DFT results

Q: What does DFT (r2SCAN) give for BiYCs$_3$Sb (space group Pmmm) (remark: the magnetic order is undecided)?
A: The net spin moment is 0.05 μ_B/atom.